Calculated properties

With r2SCAN, we obtain for Al2CeCu4 in Pnma a volume per atom of 15.4 Å^3/atom. With r2SCAN, we obtain for CoSi31Ti16 in C2 a D_calc of 4.20 g cm⁻³, an energy relative to competing phases of 77 meV atom⁻¹, a cohesive energy of 5.17 eV/atom and a total density of states (TDOS) at E_F of 0.39 per eV per atom. Calculations on InSc5 in Cmmm with r2SCAN yield a D_calc of 3.94 g cm⁻³, an energy relative to competing phases of 43 meV atom⁻¹, a cohesive energy of 3.97 eV/atom and a total density of states (TDOS) at E_F of 0.56 per eV per atom. Calculations on Y2Fe2Ni15 in R-3m with r2SCAN yield a magnetic moment of 0.70 μ_B/atom. With r²SCAN+rVV10, we obtain for the (01-12) O15Sr5Ta4 surface in P-3m1 a γ_surf of 1.36 J/m². Calculations on Mg16OS15 in I-43m with r²SCANh yield a formation enthalpy of -1.72 eV/atom. With r2SCAN, we obtain for NSe15V16 in Cm (remark: the magnetic order is undecided) a magnetic moment of 0.03 μ_B/atom. With HSE06, we obtain for In2GeS in I-42d a calculated E_g^dir of 0.62 eV. With r²SCAN+rVV10, we obtain for Sr8Bi5I in I-4 a compression modulus of 31 GPa. With r²SCAN+rVV10, we obtain for AgLuS2 in I41/amd a formation enthalpy of -1.50 eV/atom. Calculations on a Mg interstitial in wurtz-stannite Ag2CdS4Si with the study of a defect (r²SCAN, against HSE06's band edges) yield a defect formation enthalpy at mid-gap E_F under the growth conditions most favourable to the defect of 2.77 eV and a midgap interstitial formation energy E_form relative to the elemental phase of -0.07 eV. Calculations on GeNi3Y4 in Pmm2 with r2SCAN yield a magnetic moment of 0.00 μ_B/atom. With r2SCAN, we obtain for the (001) surface of TiMn2Al5 in P4/mmm (slab: large) an E_ads(H) from r2SCAN of -0.33 eV, an E_ads(S) from r2SCAN of -2.04 eV and a r2SCAN-calculated ΔΔE_ads(H − S) of 1.71 eV. With r2SCAN, we obtain for the (211) Al2MgTe4 surface in I-4 a γ_surf of 0.45 J/m². Calculations on CuO8Ta3 in C2/m with HSE06 yield a calculated band gap of 2.55 eV. With r²SCAN+rVV10, we obtain for CuOPTh in P4/nmm an elastic shear modulus of 83 GPa and a Young's modulus E of 211 GPa. Calculations on O4SnTi in Cmmm with G0W0 from r²SCAN yield a calculated smallest vertical QP gap minus fundamental QP gap (G₀W₀ without e–h interaction) of 0.00 eV. Calculations on BCa2N in C2/m with r2SCAN yield a magnetic moment of 0.00 μ_B/atom. With optB86b-vdW, we obtain for BrOSc in Pmmn a formation enthalpy of -2.91 eV/atom. With r2SCAN, we obtain for the (110) AlCu3 surface in P4/nmm a γ_surf of 1.28 J/m². Calculations on the (112) surface of ScZr2Sb in P42/mmc with r²SCAN+rVV10 yield a γ_surf of 1.40 J/m². Calculations on Br4CdMg in R-3m with HSEsol yield a volume per atom of 29.0 Å^3/atom. Calculations on S4Y2Zn in Fd-3m with r²SCANh yield a magnetic moment of 0.00 μ_B/atom. Calculations on the (11-1) Ba8Bi8In8IrO48Sr7 surface in P1 with PBEsol yield a γ_surf of 0.92 J/m². Calculations on AlNOZn in Pca21 with HSE06 yield a magnetic moment of 0.00 μ_B/atom. Calculations on Mn2Pd7Sn3 in P-3m1 with r2SCAN (remark: the magnetic order is undecided) yield a maximum local magnetic moment of 4.17 μB, a saturation magnetization of 0.53 T, a magnitude of the spin polarisation of the Fermi-level density of states of 5 % and a lowest energy among non-FM spin configurations, referenced to FM of 7 meV per magnetic atom. Calculations on Ga2Li2Se3Te in C2 with r2SCAN yield a formation enthalpy of -0.97 eV/atom. Calculations on Ba2P2S5 in Pca21 with r²SCAN+rVV10 yield a magnetic moment of 0.00 μ_B/atom. Calculations on Be15S8SnTe8 in C2 (carriers: holes) with HSE06 with spin-orbit coupling where it matters, averaged at 300 K, over all directions yield an avg. m_h* at the HSE06 level of 1.92 m₀. With r²SCAN+rVV10, we obtain for Ag4Se5Sn in I4/m a magnetic moment of 0.00 μ_B/atom. With r²SCAN+rVV10, we obtain for the (10-1) Cl4MnNa surface in C2/c a γ_surf of 0.10 J/m². Calculations on Ag16Hg7Se32Sn8Ta in Cm with r²SCAN+rVV10 yield a magnetic moment of 0.00 μ_B/atom.